First-principles data

Crystal & Symmetry & Theory & Result \\
\hline
Sr2IF3 & C2/m & r2SCAN shifted to the HSE06 gap & n at 589 nm along the indicatrix axis 12° from the crystallographic c axis 1.72; refractive index at 589 nm for light polarized at 35° to a 1.75; refractive index at 589 nm for light polarized along b 1.77 \\
beta-vanadyl phosphate & Pnma & r2SCAN shifted to the HSE06 gap & refractive index for 589 nm light polarised parallel to the a-axis 2.12; refractive index at 589 nm for light polarized along b 2.13; RI at 589 nm (along c) 2.13 \\